formula & symmetry & case & method & remark & result & measured \\
\hline
IrTiSc & P6̄2m & - & r2SCAN+SOC & - & DOS near EF (about ±0.2 eV) 1.021 states/eV per atom & - \\
UFe2P2 & I4/mmm & Nb substituting for U, 1 in 5 & LDA & - & DOS near EF (about ±0.4 eV) 1.343 states/eV per atom; total spin moment per cell 0.000 μ_B; maximum local spin moment 0.000 μ_B & - \\
Rb2FeSe2O6 & R-3m & neutral Fe-on-Se antisite, 44-atom cell & r2SCAN+rVV10 & - & total spin moment per cell 22 μ_B; maximum local spin moment 3.745 μ_B & - \\
Co6PdPt3Ni6 & Fmm2 & - & PBEsol & - & ΔEf -0.03 eV per atom & - \\
Pt₅Co₄Fe & Pmmm & neutral hydrogen interstitial defect, 40-atom cell & r²SCAN & - & DOS near EF (about ±0.4 eV) 0.715 states/eV per atom; degree of spin polarisation around EF -59.43 %; total spin moment per cell 53.25 μ_B; maximum local spin moment 3.338 μ_B & - \\
AlZn₂Ba₂ & C2/m & - & PBEsol & - & ΔEf -0.17 eV per atom & - \\
Nb₃TaCa₃N₈ & R3̄m & - & HISS & - & DOS near EF (about ±0.4 eV) 0.197 states/eV per atom & - \\
ordered Hf₀.₅Ti₀.₅MoWO₉ & I4mm & - & r²SCAN & - & degree of spin polarisation around EF -77.64 % & - \\
Co₃Fe₂(0001) & R3̄m & 12.1 Å film & LDA & doubtful & E_MCA/A of the film (> 0 for easy axis) 0.886 mJ/m² & - \\
Al₂RhRu₂Ta & P4mm & neutral ruthenium vacancy (site 3 of 4), 48-atom cell, from the pure elements & BEEF-vdW & doubtful: it includes the strain energy of another functional's geometry & E_f 1.61 eV & - \\
Mg2HfO4 & Fd-3m & neutral Mg vacancy, 28-atom cell & r2SCAN+SOC & - & total spin moment per cell 1.997 μ_B; maximum local spin moment 0.364 μ_B; maximum absolute site-resolved orbital moment m_orb 0.003 μ_B & - \\
NbCrCa₂O₆(010) & P2₁/c & 5.5 Å film & HSE12 & not the ground state & net magnetic moment μ 0.30 μ_B/atom & - \\
Mn₃BaAs₃ & P6₃/m & - & optB88-vdW & - & net magnetic moment μ 0.14 μ_B/atom & - \\
HfSbTe4 & C2/m & - & rVV10 & without LO-TO splitting & highest-frequency Γ mode without LO–TO splitting 159 cm⁻¹ & - \\
BiTi & P2₁3 & - & vdW-DF-C09 & - & DOS near EF (about ±0.4 eV) 0.735 states/eV per atom & - \\
ScHfAg & Pnma & - & PBEsol & without LO-TO splitting & highest-frequency Γ mode without LO–TO splitting 223 cm⁻¹ & - \\
Ti5Co2 & C2/c & neutral Co interstitial, 28-atom cell & BEEF-vdW & doubtful: the average over energy may be far from the value at the Fermi level itself, and can even change the other way & DOS near EF (about ±0.4 eV) 1.082 states/eV per atom & - \\
Zr₃CN₂ & P6̄m2 & neutral interstitial carbon, 36-atom cell & r2SCAN+SOC & - & DOS near EF (about ±0.4 eV) 0.262 states/eV per atom & - \\
HgGeSe(100) & P2₁/m & 11.8 Å film & PBEsol & - & E_surf 0.30 J m⁻² & - \\
Ba3HfTi2O9 & P-3m1 & neutral Ti vacancy, 30-atom cell & HSE06 & - & computed maximum gap around the Fermi energy 2.466 eV; computed occupied-unoccupied gap 0.463 eV; total spin moment per cell 4 μ_B; maximum local spin moment 0.568 μ_B & - \\
Sr5S4Se & C2/m & - & MACE-MPA-0 (machine-learned potential) & - & GH 31.32 GPa; Young's modulus (Voigt–Reuss–Hill average) 76.58 GPa; polycrystalline Poisson's ratio ν (Hill average) 0.223; aggregate compressional wave velocity VP 4.833 km/s; transverse elastic wave velocity in the polycrystal 2.887 km/s; elastic-constant Debye temperature TD 311.4 K & - \\
RhInO₃ perovskite & - & - & HSE06 & - & average volume per atom 10.9 Å^3/atom & - \\
HgTeSe₂ & - & arsenic on the selenium site in a sheet, 1 in 24 & r²SCAN & - & total spin moment per cell 1 μ_B; maximum local spin moment 0.102 μ_B & - \\
GaAl2AsSb2 & Cm & (010) surface, 8.5 Å film & rSCAN & doubtful: it includes the strain energy of another functional's geometry & E_surf 0.64 J m⁻² & - \\
SnS₂ & R3̄m & tellurium on the tin site (site 2 of 2), 1 in 12 & r2SCAN+rVV10 & - & computed maximum gap around the Fermi energy 0.791 eV; computed occupied-unoccupied gap 0.791 eV & undoped SnS2 (CdI2 type, berndtite, P-3m1): band gap = 2.2 eV \\
CuPd₈Y₃ & Cm & neutral palladium vacancy (site 2 of 4), 36-atom cell, from the pure elements & MS-PBEl & doubtful: it includes the strain energy of another functional's geometry & E_f 2.10 eV & - \\
RhKSe₂(101̄0) & P3̄m1 & 6.6 Å film & HISS+SOC & - & ionization potential 5.11 eV & - \\
Ni₅As(110) & C2/m & 4.1 Å film & r2SCAN+rVV10 & - & E_surf 1.99 J m⁻² & - \\
Pt₅Y₄Ca & - & film with its surfaces parallel to the (101) planes, about 10 Å thick ({510} on the underlying cubic axes), with Au for the outermost Pt & HSE06 & - & computed band-gap energy 0.00 eV & - \\
Au₄Ni₃ & I4/mmm & neutral hydrogen interstitial defect, 35-atom cell, Ni-rich & r²SCAN & doubtful & E_f 0.01 eV & - \\
AlPt₃Sc₂ & R3̄m & neutral aluminum antisite on the platinum site, 24-atom cell & HSE06 & - & DOS near EF (about ±0.4 eV) 0.371 states/eV per atom & - \\
AlGa₂NAs₂(010) & Cm & 3.7 Å film & r2SCAN+SOC & doubtful: it includes the strain energy of another functional's geometry & E_surf 0.51 J m⁻² & - \\